Formula  Symmetry  System  Theory  Remark  Result
BeZnSTe  #160  [0001] axis strained uniaxially by +1.6%  HSE06  -  calculated minimum direct band gap 1.660 eV
Ba2FeO2F2  I4/mmm  on the lattice of Sr2FeO2F2  HSE06  doubtful  calculated band gap Eg 1.72 eV